Calculated properties

DFT-PBEsol predicts that the band of the Si-O stretch of OH bonded to Si (mixed with the motion of the slab's own bonds; the lower in wavenumber of 2 such; 2 modes per cell) at the reacting site after the step O-H* + SiMe3(NC4H8) → O-SiMe2(NC4H8)* + CH4 on SiO2(101) (α-cristobalite, 4.9 single silanols/nm²) (1.6 nm² cell) (remark: the product may have lower forms) has an average length of the stretching bonds of 1.639 Å.